DFT results

DFT-r2SCAN predicts that orthorhombic Cu2Pt7Ni3 in No. 69 has a DOS at the Fermi level (SOC included) of 0.80 per eV per atom and an E_coh (SOC) of 4.90 eV per atom.

DFT-r2SCAN gives orthorhombic Sn3CuCa2 in No. 25 a DOS at the Fermi level (SOC included) of 0.29 per eV per atom.